Simulation summary

We ran GGA-PBEsol on the band of the O-Si stretch of SiH3 bonded to O (mixed with the Si-O stretch of O bonded to Hf and Si; symmetric Hf-O stretch of O bonded to Hf and Si; one mode per cell) at the reacting site after the step Hf-O-H* + SiH3(NiPr2) → Hf-O-SiH3* + HNiPr2 (earlier: HfCl4 binds at O-H and loses Cl as HCl, then H2O replaces the grafted group's Cl with OH, releasing HCl (three times)) on hydroxylated α-cristobalite SiO2(101) (single silanols, 4.9 OH/nm²) (cell covering 1.6 square nanometres) (remark: not checked against measurements; the product may have lower forms) and found that its surface-normal component of the infrared intensity per cell is 0.5 km/mol.